Computed values

## ZnGa12O19 (R-3), temperature: 300
r²SCAN results
κ_L along c at 300 K (r2SCAN-BTE): 7.28 W/(m·K)